{"compound": "Ag1 Au1 Na2", "space_group": "I-4m2, tetragonal", "method": "PET-MAD-S 1.6 (machine-learned potential)", "remark": "doubtful: the cell and its end members may not have kept one structure", "energy of mixing from AuAg3 and AuNa3 in the I4/mmm structure [meV/atom]": -33.55}